First-principles data

[r2SCAN] RbSc(SeO4)2 [P-3]: energy above hull = 0.0 meV/atom, cohesive energy = 4.37 eV/atom, density = 3.49 g/cm³
[HSE06] Na3Sc2InSe6 [C2/m]: computed band gap = 2.02 eV
[r2SCAN+rVV10] C22H22CoN4O6 [P-1]: elastic constant (C11) = 23.5 GPa, elastic constant (C12) = 10.2 GPa, elastic constant (C13) = 16.8 GPa, elastic constant (C22) = 24.5 GPa, elastic constant (C23) = 13.1 GPa, elastic constant (C33) = 43.2 GPa
[r2SCAN] Ag3Zn2 [Fdd2]: permittivity at 633 nm (ε1) = -16, permittivity at 633 nm (ε2) = 21
[r2SCAN] RbAgIrF6 [C2]: electrons per atom (filled shells, F 2p) = 5.6, band centre from the valence band top (filled shells, F 2p) = -4.64 eV
[r2SCAN] Mn3Pd4Al [I4/mmm]: resistivity times mean free path along worst axis = 18.3 ×10⁻¹⁶ Ω m², spin polarisation of current = 31 %
[r2SCAN+U] Fr2Np2O7 [C2/m]: field gradient Vzz (Fr) = 5.43 ×10²¹ V/m², field gradient's asymmetry (Fr) = 0.56
[HSE06] Na2LiBr3 [C2/m]: computed band gap = 5.66 eV